Formula, Space group, Case, Theory, Remark, Result
Zn3SiAl, "P63mc, No. 186", same cell size and shape as Zn3GaAl, r2SCAN, -, average distance from each atom to its closest neighbor 2.754 Å; ⟨d⟩ from the Si site to its 12 NNs 2.779 Å
RaSrSTe, R3m, on the lattice of BaSrSTe, r2SCAN, -, average distance from each atom to its closest neighbor 3.187 Å; ⟨d⟩ from the Ra site to its 6 NNs 3.376 Å
BeAg2GeTe3Se, "P1, No. 1", same cell size and shape as BeAg2SnTe3Se, r2SCAN, -, average distance from each atom to its closest neighbor 2.503 Å; ⟨d⟩ from the Ge site to its 4 NNs 2.606 Å
MgZn2O3, "P3m1, No. 156", "(0001)-plane biaxial strain: +4.5%, cell clamped out of plane", r2SCAN, -, average distance from each atom to its closest neighbor 2.012 Å; min. O–1NN distance 2.011 Å; largest O–ligand distance in the first coordination shell 2.048 Å
Sn3SSe5, "R3, No. 146", under +2.4% shear between [1-100] and [11-20], r2SCAN+D3(BJ), -, average distance from each atom to its closest neighbor 2.646 Å; min. Se–1NN distance 2.678 Å; largest Se–ligand distance in the first coordination shell 2.733 Å
LiO8, "Cm, No. 8", under +1.5% shear between [010] and [100], r2SCAN, doubtful: two programs disagree under PBEsol, average distance from each atom to its closest neighbor 1.315 Å; min. O–1NN distance 1.210 Å; largest O–ligand distance in the first coordination shell 1.235 Å
SrSiO3, "P212121, No. 19", same cell size and shape as BaSiO3, r2SCAN, -, average distance from each atom to its closest neighbor 1.791 Å; ⟨d⟩ from the Sr site to its 7 NNs 2.738 Å
ordered MgS0.5Se0.5, "I-42d, No. 122", "(001)-plane biaxial strain: -3%, cell clamped out of plane", r2SCAN, -, average distance from each atom to its closest neighbor 2.434 Å; min. Mg–1NN distance 2.408 Å; largest Mg–ligand distance in the first coordination shell 2.512 Å